Simulation summary

## Rb$_2$P$_3$ (No. 69), neutral F$_\text{i}$, 30 atoms/cell
r2SCAN results
max. displacement of host atoms: 0.336 Å

## SnAl$_4$La$_2$Si$_3$ (No. 38)
PET-OMat-S (machine-learned potential) results
remark: doubtful: it relaxed to a cell whose proportions differ from the given one's by over 8%
ΔH$_f$: -0.34 eV atom⁻¹

## Zn$_5$Pd$_4$Rh (101) (No. 123), thickness t = 8.9 Å
HSE06 results
computed band gap: 0.00 eV

## Ga$_2$MnSe$_4$ (No. 82), Ag$_\text{Mn}$, site fraction 1/5
PBEsol results
substitutional energy: 0.72 eV

## Rh$_5$ZrSc$_4$ (110) (No. 123), thickness t = 4.5 Å
HSE06 results
remark: doubtful
vacuum work function: 3.79 eV

## VSrSi$_2$O$_7$ (No. 11), Nb$_\text{V}$, site fraction 1/4
r2SCAN results
lattice constant a: 5.337 Å
length of lattice vector b: 7.061 Å
c: 7.767 Å
average distance from the dopant site to its nearest neighbor: 1.751 Å
relative change in volume per atom: 0.881 %

## NbO, (110) film, about 10 Å thick, with W for the outermost Nb
vdW-DF2 results
density of states within about 0.2 eV of the Fermi energy: 0.649 states/eV per atom

## Ba3Pd2Ag7 (C2/m), neutral Pd vacancy, 36-atom cell
HSE06 results
density of states within about 0.4 eV of the Fermi energy: 0.383 states/eV per atom

## CuSO4 (P21/m), sheet, 3 layers
HSE06+D3(BJ) results
remark: not the ground state; doubtful
electron effective mass: 2.98 m_e

## ZrS$_2$, vanadium incorporated on the zirconium sublattice in a sheet, x_V = 6.25%
r2SCAN results
height difference Δz between the highest and lowest atoms: 2.900 Å
average distance from the dopant site to its 6 nearest neighbors: 2.428 Å
ΔA$_{atom}$/A$_{atom}$: -1.094 %

## Nb$_5$TaAs$_2$P$_4$ (No. 1), Ti$_\text{Ta}$, site fraction 1/4
HSE06 results
substitutional energy: -0.22 eV

## AgRhSr$_4$ (001) (No. 15), thickness t = 11.5 Å
r2SCAN results
density of states within about 0.2 eV of the Fermi energy: 0.689 states/eV per atom

## CrMo$_7$N$_8$ (No. 156)
r2SCAN+rVV10 results
density of states within about 0.4 eV of the Fermi energy: 0.388 states/eV per atom

## KAuSeS (I4/m)
MACE-MPA-0 (machine-learned potential) results
modulus of rigidity (Hill average): 5.61 GPa
aggregate Young's modulus Y (VRH): 15.32 GPa
highest phonon frequency at q = 0 for the cell used in the calculation: 301.9 1/cm
E$_{mix}$ (ref. KAuSe$_2$ and KAuS$_2$, both P4/mbm): -1.536 meV/atom
Hill-averaged Poisson ratio: 0.365

## NiPt$_3$Co$_2$ (0001) (No. 164), thickness t = 19.3 Å
r2SCAN results
surface energy per unit area: 1.18 J m⁻²

## CoZrGe (001) (No. 62), thickness t = 7.1 Å
SOGGA results
computed band gap: 0.00 eV